Calculated properties

With DFT-r2SCAN, we obtain for TiCoZn2 in P2_1/m a field gradient Vzz (Ti) of -2.43 ×10²¹ V/m², a field gradient's asymmetry (Ti) of 0.37, a quadrupole coupling size (Ti) of 14.5 MHz, a highest NQR line (Ti) of 3.07 MHz, a field gradient Vzz (Co) of 1.79 ×10²¹ V/m² and a field gradient's asymmetry (Co) of 0.58.
With DFT-r2SCAN, we obtain for Zr6SnBi in Amm2 a mean Bader basin volume (Zr) of 19.9 Å³, a mean Bader basin volume (Sn) of 30.5 Å³ and a mean Bader basin volume (Bi) of 31.4 Å³.